Calculated properties

isolated slab with 6 metal-atom layers built from bulk ferroelectric Pca21 Hf₀.₅Zr₀.₅O₂ in the (001) orientation, polar axis c, Hf and Zr in alternate planes, with 2 × (O added as a peroxide) on each face per 26 Å² cell, faces named by its polarization as cut by r2SCAN+rVV10 (remark: not checked against measurements; the film left that phase as it relaxed, and what it became depends on the search; the k-mesh can miss a band edge) → surface ionization energy at the positive end of the polarization 7.63 eV, P+ surface electron affinity 4.34 eV